Computed values

Compound	Space group	Method	Result
Rb<sub>2</sub>NbVBr<sub>6</sub>	P-3m1	r²SCAN+rVV10	net magnetic moment μ 0.00 μB/atom
LuAcWO6	P21/m	the learned potential PET-MAD, at its own relaxed structure and not DFT's	volume V from ML-potential-only geometry optimization 14.92 Å³ per atom; formation energy (MLIP relaxation, no DFT) -3.249 eV atom⁻¹; energy relative to competing phases after MLIP-only relaxation 30 meV per atom
Hf<sub>2</sub>NbO<sub>6</sub>Br	Ama2	r²SCAN+rVV10	volume 15.4 Å³ per atom
Ca<sub>2</sub>NiCoN<sub>2</sub>	P4<sub>2</sub>/mnm	DFT-r2SCAN	heat of formation -0.73 eV atom⁻¹
SbP<sub>2</sub>Se<sub>3</sub>Cl<sub>3</sub>	P31m	r²SCAN+rVV10	ρ 3.26 g cm⁻³; E<sub>coh</sub> per atom 2.90 eV atom⁻¹
AgSbF9	P1	r²SCAN+rVV10	heat of formation -1.70 eV atom⁻¹
TlLuF6	R-3	DFT-HSE06	calculated direct gap E<sub>g</sub>^dir 6.28 eV
BiAuSe2	R-3m	r²SCAN+rVV10	volume 31.6 Å³ per atom
Y<sub>4</sub>Ag<sub>4</sub>O<sub>9</sub>	R3m	r²SCAN, from the elastic constants	polycrystalline P-wave velocity V<sub>P</sub> 5.04 km s⁻¹; polycrystalline transverse sound velocity 2.45 km s⁻¹; Debye temperature θ<sub>D</sub> calculated from elastic constants 319 K
CaSnBr<sub>4</sub>	C2/m	DFT-HSE06	calculated energy band gap 3.25 eV
MnIr<sub>2</sub>Ga<sub>4</sub>	R-3m	DFT-r2SCAN	heat of formation -0.50 eV atom⁻¹
NaAg<sub>2</sub>F<sub>3</sub>	R-3m	DFT-r2SCAN	electronic dielectric permittivity ε<sub>el</sub> (r2SCAN meta-GGA) 3.25